Computed values

r²SCAN gives Al3 Ca2 In1 Zn4 in P-4m2 a mean Bader basin volume (Ca) of 14.8 Å³, a mean Bader basin volume (Zn) of 23.9 Å³, a mean Bader basin volume (In) of 25.3 Å³ and a mean Bader basin volume (Al) of 16.7 Å³.
r2SCAN+rVV10 gives C16H15NO5 in P21 a mean Bader basin volume (C) of 9.5 Å³, a mean Bader basin volume (H) of 6.1 Å³, a mean Bader basin volume (O) of 15.9 Å³ and a mean Bader basin volume (N) of 11.3 Å³.
r²SCAN predicts that Al1 Cs2 O12 Te3 in R-3m has a mean Bader basin volume (Cs) of 32.4 Å³, a mean Bader basin volume (Al) of 3.2 Å³, a mean Bader basin volume (Te) of 8.4 Å³ and a mean Bader basin volume (O) of 13.6 Å³.
r²SCAN predicts that Ru6 Ta1 Zr5 in Immm has a mean Bader basin volume (Zr) of 12.9 Å³, a mean Bader basin volume (Ta) of 14.5 Å³ and a mean Bader basin volume (Ru) of 20.9 Å³.
r2SCAN+rVV10 predicts that KGdTeSe in R3m has a mean Bader basin volume (K) of 21.8 Å³, a mean Bader basin volume (Gd) of 18.4 Å³, a mean Bader basin volume (Te) of 47.9 Å³ and a mean Bader basin volume (Se) of 40.6 Å³.
r²SCAN predicts that Nb5C2 in C2/c has a mean Bader basin volume (Nb) of 16.1 Å³ and a mean Bader basin volume (C) of 11.5 Å³.
r2SCAN+rVV10 gives Al1 Au1 S2 in C2/c a mean Bader basin volume (Au) of 29.5 Å³, a mean Bader basin volume (Al) of 5.3 Å³ and a mean Bader basin volume (S) of 32.2 Å³.
r²SCAN predicts that Mg5Pt6Sn in Cmmm has a mean Bader basin volume (Mg) of 5.2 Å³, a mean Bader basin volume (Pt) of 24.8 Å³ and a mean Bader basin volume (Sn) of 15.8 Å³.
r²SCAN predicts that Al3 Rh2 Y2 in C2/m has a mean Bader basin volume (Y) of 16.1 Å³, a mean Bader basin volume (Rh) of 31.4 Å³ and a mean Bader basin volume (Al) of 12.7 Å³.
r²SCAN predicts that Cr1 Mn1 N2 in P63/mmc has a mean Bader basin volume (Mn) of 8.0 Å³, a mean Bader basin volume (Cr) of 7.7 Å³ and a mean Bader basin volume (N) of 9.9 Å³.
r2SCAN+rVV10 predicts that Cs2 Li2 Te4 U1 in C2/m has a mean Bader basin volume (Cs) of 40.0 Å³, a mean Bader basin volume (Li) of 4.0 Å³, a mean Bader basin volume (U) of 23.2 Å³ and a mean Bader basin volume (Te) of 51.5 Å³.
r²SCAN gives Co1 Ir1 Ni2 in Pmm2 a mean Bader basin volume (Co) of 10.5 Å³, a mean Bader basin volume (Ni) of 10.4 Å³ and a mean Bader basin volume (Ir) of 15.8 Å³.
r2SCAN+U predicts that BiFeCr2O8 in C2/m has a mean Bader basin volume (Bi) of 12.2 Å³, a mean Bader basin volume (Fe) of 7.5 Å³, a mean Bader basin volume (Cr) of 7.1 Å³ and a mean Bader basin volume (O) of 12.0 Å³.
r²SCAN predicts that KNaO in P4/nmm has a mean Bader basin volume (K) of 19.6 Å³, a mean Bader basin volume (Na) of 8.2 Å³ and a mean Bader basin volume (O) of 20.8 Å³.
r2SCAN+rVV10 gives C16H28CuN4O14 in P-1 a mean Bader basin volume (N) of 12.6 Å³, a mean Bader basin volume (H) of 3.3 Å³, a mean Bader basin volume (Cu) of 9.9 Å³, a mean Bader basin volume (C) of 7.9 Å³ and a mean Bader basin volume (O) of 17.6 Å³.
r²SCAN gives ScMgNiZn in F-43m a mean Bader basin volume (Sc) of 11.4 Å³, a mean Bader basin volume (Mg) of 5.8 Å³, a mean Bader basin volume (Ni) of 23.8 Å³ and a mean Bader basin volume (Zn) of 23.1 Å³.
r²SCAN gives ScRh4 in I4/m a mean Bader basin volume (Sc) of 9.3 Å³ and a mean Bader basin volume (Rh) of 16.0 Å³.
r²SCAN predicts that Ca2 Ga7 Zn1 in P-4m2 has a mean Bader basin volume (Ca) of 14.7 Å³, a mean Bader basin volume (Zn) of 18.0 Å³ and a mean Bader basin volume (Ga) of 21.0 Å³.
r2SCAN+rVV10 predicts that C11H14O4 in P21 has a mean Bader basin volume (C) of 9.0 Å³, a mean Bader basin volume (H) of 5.3 Å³ and a mean Bader basin volume (O) of 15.0 Å³.
r2SCAN+rVV10 gives Br2 Cs2 I4 Nb1 in I4/mmm a mean Bader basin volume (Cs) of 38.6 Å³, a mean Bader basin volume (Nb) of 14.6 Å³, a mean Bader basin volume (I) of 47.6 Å³ and a mean Bader basin volume (Br) of 38.1 Å³.
r2SCAN+rVV10 gives RbMgZnBr5 in C2/c a mean Bader basin volume (Rb) of 28.1 Å³, a mean Bader basin volume (Mg) of 6.1 Å³, a mean Bader basin volume (Zn) of 13.8 Å³ and a mean Bader basin volume (Br) of 39.2 Å³.
r²SCAN gives As3 K5 O10 in P212121 a mean Bader basin volume (K) of 19.9 Å³, a mean Bader basin volume (As) of 8.3 Å³ and a mean Bader basin volume (O) of 18.1 Å³.
r²SCAN predicts that BaPd5 in P6/mmm has a mean Bader basin volume (Ba) of 23.6 Å³ and a mean Bader basin volume (Pd) of 18.5 Å³.
r²SCAN gives Ga3 Pd1 Zr2 in Cm a mean Bader basin volume (Zr) of 15.5 Å³, a mean Bader basin volume (Pd) of 20.6 Å³ and a mean Bader basin volume (Ga) of 17.8 Å³.